crystal; system; theory; remark; ε(+6/+5) − E_VBM, a-InGaZnO4 [eV]
O vacancy with added NH near the a-SiO2/a-InGaZnO4 interface; 6.4 Å from interface 1 on the amorphous InGaZnO4 side; TASK; "one site in one model; a metastable level in HSE06; the glass itself may hold the carrier; the passivant doesn't stay bonded at the defect; a nearby site is lower; a lower state of another sort isn't counted; includes a wider rearrangement of the stack; an unsure charge correction; the same calculation in HSE06 missed its lab check"; 0.93